Computed values

Within DFT (LDA), the (11-20) surface of AlB2-type MgB2 (P6/mmm) (9.1 Å film) is found to have a specific surface energy of 2.75 J m-2.
Within PW91, the (100) surface of LiGaO2 (Pna21) (13.5 Å film) (remark: doubtful: it includes the strain energy of another functional's geometry) is found to have a specific surface energy of 1.39 J m-2.